First-principles data

crystal & case & functional & remark & result \\
\hline
amorphous InGaZnO4 of low density (4.75 g/cm³) & O atom (bonded to 2 Ga and 1 Zn; 3.13 Å from the defect) at an O vacancy (charge +2; the missing O was bonded to 2 In and 1 Ga; nearest metals Ga at 1.7 Å, In at 2.5 Å, In at 2.7 Å, Zn at 3.1 Å and In at 3.4 Å) & LAK on r2SCAN geometries & such values missed their lab check; a learned potential made the glass; the sign means little, as η is near 1 & C_Q (e²qQ/h) of ¹⁷O 5.07 MHz \\
amorphous phase of In-Ga-Zn-O with 4:1:1 cation stoichiometry & O atom (bonded to 3 In; 3.74 Å from the defect) at interstitial H (charge -1; as a hydroxyl; nearest metals Ga at 2.5 Å, In at 2.6 Å, In at 2.7 Å, Ga at 2.8 Å and In at 3.1 Å) & HSE06 on r2SCAN geometries & such values missed their lab check; a learned potential made the glass; metals trap two of the electrons, and in HSE06 such forms are almost never as stable as charge +1; includes a lasting rearrangement of the glass & C_Q (e²qQ/h) of ¹⁷O 6.53 MHz \\
amorphous phase of In-Ga-Zn-O with 3:1:2 cation stoichiometry & O atom (bonded to 2 In and 1 Ga; 3.18 Å from the defect) at interstitial H (charge +1; as a hydroxyl; nearest metals Zn at 2.5 Å, In at 2.7 Å, Ga at 2.8 Å, Ga at 3.0 Å and In at 3.1 Å) & r²SCAN & such values missed their lab check; a learned potential made the glass; the structure isn't a minimum in HSE06 & C_Q (e²qQ/h) of ¹⁷O 5.86 MHz; asymmetry parameter η of the electric field gradient tensor 0.60 \\
amorphous phase of In-Ga-Zn-O with 1:3:2 cation stoichiometry & O atom (bonded to 1 Ga and 2 Zn; 1.61 Å from the defect) at interstitial H (charge -1; as a hydroxyl; nearest metals Ga at 2.4 Å, Zn at 2.5 Å, Zn at 2.5 Å, Zn at 2.7 Å and Ga at 2.7 Å) & HSE06 on r2SCAN geometries & such values missed their lab check; a learned potential made the glass; metals trap two of the electrons, and in HSE06 such forms are almost never as stable as charge +1; includes a lasting rearrangement of the glass & C_Q (e²qQ/h) of ¹⁷O 3.26 MHz \\
amorphous phase of In-Ga-Zn-O with 1:1:4 cation stoichiometry & O atom (bonded to 2 Ga and 1 Zn; 3.82 Å from the defect) (the higher in coupling of 2 such) at interstitial H (charge +1; as a hydroxyl; nearest metals Zn at 2.3 Å, Zn at 2.5 Å, Zn at 2.5 Å, In at 2.6 Å and Ga at 2.7 Å) & r²SCAN & such values missed their lab check; a learned potential made the glass & C_Q (e²qQ/h) of ¹⁷O 4.91 MHz; asymmetry parameter η of the electric field gradient tensor 0.48 \\
amorphous phase of In-Ga-Zn-O with 1:2:1 cation stoichiometry & O atom (bonded to 1 In and 2 Ga; 2.84 Å from the defect) at an O vacancy holding one H (charge -1; as H on metal; the missing O was bonded to 1 In, 2 Ga and 1 Zn; nearest metals Ga at 1.8 Å, In at 2.0 Å, In at 2.2 Å, Zn at 2.5 Å and In at 3.2 Å) & HSE06 on r2SCAN geometries & such values missed their lab check; a learned potential made the glass; the structure isn't a minimum in HSE06; metals trap two of the electrons, and in HSE06 such forms are almost never as stable as charge +1 & C_Q (e²qQ/h) of ¹⁷O 5.11 MHz \\